Task: estimate the DFT-r2SCAN result for tetragonal IrTi.
Answer: 3d orbital population per Ti atom (occupied states) 2.8, Ti 3d-band center vs. E$_F$ (occupied states) -2.86 eV, 5d orbital population per Ir atom (occupied states) 8.0 and Ir 5d-band center vs. E$_F$ (occupied states) -3.64 eV

Q: What does r2SCAN+rVV10 give for triclinic C$_{12}$H$_{15}$NO$_4$S (P$\bar{1}$)?
A: The 2p orbital population per C atom (occupied states) is 2.8, the centre of gravity of the occupied C 2p states with respect to the top of the valence band is -4.51 eV, the 1s orbital population per H atom (occupied states) is 0.7, the centre of gravity of the occupied H 1s states with respect to the top of the valence band is -5.29 eV, the 2p orbital population per O atom (occupied states) is 4.6 and the centre of gravity of the occupied O 2p states with respect to the top of the valence band is -3.74 eV.

Task: estimate the DFT-r2SCAN result for tetragonal NiPdPtCu intermetallic (I$\bar{4}$m2).
Answer: 3d orbital population per Cu atom (occupied states) 9.7 and Cu 3d-band center vs. E$_F$ (occupied states) -2.40 eV

Q: What does DFT-r2SCAN give for PrAgAl2 (R-3m)?
A: The 5d orbital population per Pr atom (occupied states) is 2.4, the Pr 5d-band center vs. E$_F$ (occupied states) is -1.83 eV, the 4d orbital population per Ag atom (occupied states) is 9.7, the Ag 4d-band center vs. E$_F$ (occupied states) is -5.50 eV, the 3p orbital population per Al atom (occupied states) is 2.3 and the Al 3p-band center vs. E$_F$ (occupied states) is -2.82 eV.